First-principles data

Crystal; Symmetry; System; Method; Remark; Result
RuOF4* → RuOF3* + F* on Ru(0001) precovered with 5.9 CH3/nm²; -; slab area 1.02 × 10⁻¹⁴ cm² per cell; harmonic transition-state theory on r2SCAN+rVV10//rev-vdW-DF2; "the same calculation in rev-vdW-DF2 missed its lab check on clean surfaces' barriers; the saddle has no imaginary mode on a rigid slab; any barrier to entering the layer is left out; may be too fast, as any rise to the separated fragments isn't counted"; log10(sr) at 300 °C, with sr the reactive sticking coefficient without blocking by the layer 0.0
a-InZnO (In:Zn = 5:1); -; "O atom (bonded to 2 In and 1 Zn; 2.81 Å from the defect) at an O vacancy holding one H (charge +1; as H on metal; the missing O was bonded to 2 In and 1 Zn; nearest metals Zn at 1.9 Å, In at 2.2 Å, In at 2.5 Å, Zn at 3.2 Å and In at 3.2 Å)"; r2SCAN; "such values missed their lab check; a learned potential made the glass"; "¹⁷O quadrupolar coupling constant C_Q -3.92 MHz; EFG asymmetry parameter η 0.66"
gaseous Nb(CF3)Cl4⁺; -; doublet, cation of: tetrachloro(trifluoromethyl)niobium; ωB97X-D3(BJ); -; zero-point vibrational energy 0.539 eV
zincite (zinc(II) oxide); -; (H(i)–Ag(Zn)) defect complex, charge +1, spin 1/2, about Cs symmetry, nucleus: Zn with 4 O at 1.94 to 2.01 Å, 3.03 Å from the atom with the most spin, mean of 2 alike; DD-PBE0 on HSE06 geometries; "sensitive to the k-mesh; the sign means little, as η is near 1"; quadrupole coupling constant of ⁶⁷Zn 9.74 MHz
HfO2; Pca21; Si on Hf's site next to interstitial H, charge 0, spin 1/2, about C1 symmetry, nucleus: O with 3 Hf at 2.06 to 2.13 Å, 2.78 Å from the atom with the most spin; HSE06; "this charge is never the stable one; the electron may be partly the host's own"; p contribution to the site's PAW-sphere spin magnetisation 0.017 electrons
indium(III) phosphide; #216; In PKA, 15.7 eV PKA bonded to 4 P, 144-atom supercell, 0 K, recoil along [0.27 -0.77 1], 48° from the direction to a bonded neighbor, impact parameter 1.0 Å relative to the In atom 4.0 Å ahead, single trajectory; HSE06 on r2SCAN geometries; not checked against measurements; max. PE over trajectory frames (perfect lattice taken as zero) 12.32 eV
zinc-blende GaP; F-43m; Mg on Ga's site next to interstitial H, charge -1, spin 1/2, about Cs symmetry, nucleus: P with 1 H at 1.55 Å, 3 Ga at 2.34 to 2.49 Å and 1 Mg at 2.49 Å, 2.49 Å from the atom with the most spin; PBEsol on HSE06 geometries; "this charge is never the stable one; the isotropic part lacks core polarization; in a test radical the isotropic part was over 25% off the all-electron value"; "³¹P Fermi contact hyperfine constant 462 MHz; ³¹P anisotropic hyperfine coupling constant b (A∥ = a + 2b) -16.3 MHz"
TaN; P-62m; S trapped at a vacancy of N, S next to 5 Ta and 2 N, including the vacancy's formation, S taken from H2S with release of H2, removed N referred to the pure element; r2SCAN; not checked against measurements; "solution energy without ZPE correction 4.39 eV; ZPE-corrected solution energy 4.35 eV"
bixbyite In2O3; Ia-3; C on O's site, charge +3, spin 1/2, about C1 symmetry, nucleus: C with 2 O at 1.28 Å and 1 In at 2.12 Å, part of the defect, 2.12 Å from the atom with the most spin; DD-PBE0 on HSE06 geometries; this charge is never the stable one; "isotropic ¹³C hyperfine coupling constant 108 MHz; axial component b of the carbon-13 hyperfine tensor (A∥ = a + 2b) 7.40 MHz; spin density integrated over the atom's Voronoi cell 0.069 electrons"
fluorinated (-111)-oriented slab of monoclinic ZrO2 with 18.0 × 10¹⁴ fluorine atoms per cm²; -; ligand transfer F* + SiHCl(CH3)2 → H* + SiFCl(CH3)2, which hands H to a top Zr atom (originally bonded to 5 F and 3 O), periodic surface cell, 1.33 nm² in area; ωB97M-V//r2SCAN+rVV10; "r2SCAN+rVV10 missed its lab check on barriers; the product has a lower form; the starting site has a lower form; the surface is metastable, as it has a lower form"; overall barrier including desorption (largest rise from any state to a later one) 1.37 eV
wurtzite gallium(III) nitride; -; (P(N)–Mn(Ga)) defect complex, charge +2, C3v symmetry, local vibrational mode: the highest of 2, mainly a stretch of Mn-P, in a phonon gap; HSE06 at r2SCAN's lattice; its lab check passed, but had no case like this; harmonic vibrational frequency 443 1/cm
uncoated rutile-phase TiO2(110); -; ordered monolayer of the amine C6H7N (R-NH2 → RNH2*, R = phenyl); r2SCAN+rVV10 on rev-vdW-DF2 geometries; "not checked against measurements; sensitive to the slab's thickness; a small difference, which magnifies errors; at one density or more, not every molecule is bonded to the surface"; reaction energy per additional molecule as coverage goes from 3.49 to 5.23 nm⁻² (negative if favourable) -0.5 eV
the reaction RuH2(PF3)4* → RuH(PF3)4* + H* on Al-terminated RuAl(100) precovered with 2.5 CH3 per nm²; -; 1.61 nm² cell; harmonic transition-state theory on r2SCAN+rVV10//rev-vdW-DF2; "the same calculation in rev-vdW-DF2 missed its lab check on clean surfaces' barriers; an adsorbed state may be short-lived; only an estimate, as no saddle converged; may be too fast, as any rise to the separated fragments isn't counted"; "log₁₀ of the forward rate constant kf (s⁻¹) at 200 °C 9.4; log₁₀ of the forward rate constant kf (s⁻¹) at 300 °C 9.9; log₁₀ of the forward rate constant kf (s⁻¹) at 400 °C 10.3"
amorphous In-Ga oxide (In:Ga = 1:2); -; "In atom (with a share of the trapped electrons; neighbours O at 2.08, 2.23, 2.41 and 2.45 Å; nearest metal Ga at 2.70 Å; 1.87 Å from the defect) at an O vacancy (charge 0; the missing O was bonded to 1 In and 2 Ga; nearest metals Ga at 1.5 Å, In at 1.9 Å, Ga at 2.4 Å, In at 3.2 Å and Ga at 3.6 Å)"; LAK on r2SCAN geometries; "such values missed their lab check, which had only other elements; a learned potential made the glass"; "¹¹⁵In quadrupolar coupling constant C_Q -371 MHz; EFG asymmetry parameter η 0.36"
Al2SbAs; #115; O(i) defect, alloy with an ordered atomic arrangement; HSE06; "a lower state may be missing; this method missed its lab check on levels"; "zero-phonon energy for hole capture at a centre of charge -2 0.80 eV; reorganization energy for hole capture by the q = -2 defect 0.31 eV; classical hole capture barrier from the configuration coordinate diagram (initial charge -2) 0.19 eV; luminescence peak if a centre of charge -2 captures a hole radiatively 0.49 eV"
carbon; #227; Hg(C) defect, charge -1, spin 1/2, about C3v symmetry, nucleus: C with 3 C at 1.49 Å and 1 Hg at 1.96 Å, with the most spin; PBEsol on HSE06 geometries; a mean over unlike nuclei or directions; "isotropic ¹³C hyperfine coupling constant 37.2 MHz; axial component b of the carbon-13 hyperfine tensor (A∥ = a + 2b) 44.7 MHz; spin density integrated over the atom's Voronoi cell 0.355 electrons"
AlCpCl2 adsorbed on Al/Cu-terminated η2-CuAl(001) (axes b < c < a); -; -; optB88-vdW//rev-vdW-DF2; the same calculation in rev-vdW-DF2 missed its lab check on binding energies; "harmonic-oscillator adsorption free energy at 10 Pa, 200 °C -1.06 eV; harmonic-oscillator adsorption free energy at 10 Pa, 300 °C -0.79 eV; harmonic-oscillator adsorption free energy at 10 Pa, 400 °C -0.53 eV"
rutile SnO2; P42/mnm; Al on Sn's site, neutral, 1 unpaired electron, 1e20 defects/cm³; HSE06 (partly with r2SCAN force constants) + T-matrix and Boltzmann transport; "the same calculation in r2SCAN missed its lab check; leaves out scattering by the defect's spin or reorientation"; "average phonon-defect relaxation rate 1/τ at 1.5 THz, force-constant change only 3.5 ns⁻¹; average phonon-defect relaxation rate 1/τ at 2 THz, force-constant change only 14 ns⁻¹; average phonon-defect relaxation rate 1/τ at 3 THz, force-constant change only 86 ns⁻¹; average phonon-defect relaxation rate 1/τ at 4 THz, force-constant change only 75 ns⁻¹; average phonon-defect relaxation rate 1/τ at 6 THz, force-constant change only 65 ns⁻¹; average phonon-defect relaxation rate 1/τ at 8 THz, force-constant change only 100 ns⁻¹"
zinc-blende gallium(III) arsenide; -; W(i) defect, charge +1, spin 1/2, about C3v symmetry, nucleus: As with 4 Ga at 2.46 to 2.50 Å and 1 W at 2.89 Å, 2.89 Å from the atom with the most spin, mean of 3 alike; PBEsol on HSE06 geometries; "the isotropic part lacks core polarization; in a test radical the isotropic part was over 25% off the all-electron value"; "isotropic part of the ⁷⁵As hyperfine interaction -3.18 MHz; ⁷⁵As anisotropic hyperfine constant b (A∥ = a + 2b) -2.35 MHz"
HfZrO4; Pc; Sr on Hf's site next to Y on Hf's site, an ordered alloy, in its lowest form at each charge; HSE06; not checked against measurements; "relaxation volume for q = -1, EF at the VBM 20.5 Å3; relaxation volume for q = -1, EF at the CBM 18.8 Å3; linear strain dependence of the formation energy under in-plane biaxial tension on (001), defect charge -1, Fermi level pinned at the valence band edge -314 meV/%; rate of change of formation energy with axial tensile strain, stress applied along [100] only, charge -1, electron chemical potential at the valence band maximum -103 meV/%"
hydroxylated hexagonal La2O3(0001), with 10.0 OH per nm²; -; "band of the Si-O stretch of O bonded to three La and Si (mixed with the symmetric La-O stretch of O bonded to three La and Si; one mode per cell) at the reacting site after the step O-H* + SiMe3(NMe2) → O-SiMe3* + HNMe2, 1.2 nm² cell"; rev-vdW-DF2; "not checked against measurements; one of several forms of this termination; the product may have lower forms"; IR intensity per cell from the dynamic dipole normal to the surface 170 km/mol
Pbcn-phase Hf0.5Zr0.5O2 with Al and Ta substituting 6.25% and 6.25% of the cations, respectively; -; film constrained in plane to the (001) net of the polar phase, biaxially strained by 0%, own lowest-energy orientation, alloy modeled by one Hf14Zr14Al2Ta2O64 SQS; HSE06 on r2SCAN+rVV10 geometries; not checked against measurements; relative energy (polar Pca2_1 film = 0) 12.5 meV per formula unit
single interstitial Pd atom in a-Ti37Al27C36; -; starting positions at the largest voids, after relaxation, mean over sites; PBEsol on r2SCAN geometries; "the same calculation in r2SCAN missed its lab check; a learned potential made the glass; an estimate, as the glass settled further at some sites; single hops understate the barrier to diffusion"; E_sol at the TS of the minimum-barrier hop (vs. bulk Pd) -0.31 eV
Sn substituted at the Ni position in non-crystalline Ni50Ta50; -; site-averaged; r2SCAN; "not checked against measurements; a learned potential made the glass; only 2 sites gave a value; sites were chosen for an easy hop of the host's atom"; vacancy binding energy, Eb, with a neighbouring Ni vacancy (positive if attractive) 0.33 eV